First-principles data

We ran hybrid DFT (HSE06) on a sheet of CrPS4 (space group C2/m) (2 layers) and found that its electron affinity is 4.44 eV.
When the CaCu₂O₃ (1 0 0) surface (space group Pmmn, orthorhombic) (4.1-Å-thick slab) is calculated with DFT (PBEsol), the electron affinity is 4.50 eV.
We ran hybrid DFT (HSE06) on the InSbO₃ (11-20) surface (space group R3m, rhombohedral) (5.9-Å-thick slab) (remark: doubtful: the cells may differ in a second way, such as a distortion that only some of them made, so their differences needn't come from the stated change) and found that its electron affinity is 3.26 eV.
We ran r²SCAN+rVV10 on the NiV₂O₆ (0 0 1) surface (space group C2/c, monoclinic) (10.6-Å-thick slab) and found that its electron affinity is 6.17 eV.
When a 2D form of FeWO₄Cl (space group P4/nmm, tetragonal) (thickness of 2 layers) is calculated with PBEsol+U (remark: not the ground state), the electron affinity is 6.08 eV.
We ran DFT (r2SCAN) on a 2D form of Nb₂Mo₃S₇Se₃ (remark: doubtful) and found that its electron affinity is 5.86 eV.
When a 2D form of GaSe₂ (space group P-1, triclinic) (thickness of 2 layers) is calculated with rVV10, the electron affinity is 4.39 eV.
We ran PBEsol+D3(BJ) on the In₄AlN₅ (1 0 0) surface (space group I-4m2, tetragonal) (5.1-Å-thick slab) (remark: doubtful: the cells may differ in a second way, such as a distortion that only some of them made, so their differences needn't come from the stated change) and found that its electron affinity is 4.64 eV.
When the matlockite-type TbOCl (1 0 0) surface (3.9-Å-thick slab) is calculated with DFT (r2SCAN), the electron affinity is 3.84 eV.
When a 2D form of ZrS₃ (space group P2₁/m, monoclinic) (thickness of 2 layers) is calculated with DFT-LDA, the electron affinity is 5.15 eV.
We ran DFT (PBEsol) on the Y₂LuScO₆ (11-20) surface (space group P-6m2, hexagonal) (5.4-Å-thick slab) and found that its electron affinity is 1.85 eV.
We ran DFT (PBEsol) on a 2D form of BaPb₂C₂O₆F₂ (space group R-3m, rhombohedral) (thickness of 2 layers) and found that its electron affinity is 1.31 eV.